Simulation summary

Compound  Case  Functional  Remark  ⁹Be Fermi contact parameter [MHz]  ⁹Be anisotropic hyperfine parameter b (A∥ = a + 2b) [MHz]  e²qQ/h (⁹Be) [MHz]  Atomic spin population (Voronoi partitioning) [electrons]
wurtzite aluminium nitride  complex of Be substituting for Al and H at an interstitial site, charge -1, spin 1/2, about Cs symmetry, nucleus: Be with 4 N at 1.81 to 1.86 Å, part of the defect, 2.37 Å from the atom with the most spin  DD-PBE0 on HSE06 geometries  this charge is never the stable one  -1.03  -0.46  -0.12  0.001